Computed values

## amorphous HfO2 with 6.7 OH per nm², tetrakis(dimethylamido)hafnium adsorbed on a full inhibitor layer of butanoic acid (bound by nPrCOOH + OH* → C4H7O2* + H2O; 5.0 per nm²), 1.19 nm² cell
optB88-vdW//r2SCAN+rVV10 results
remark: not checked against measurements; one patch of a glass that a learned potential made
molecular adsorption energy (negative if bound): -0.97 eV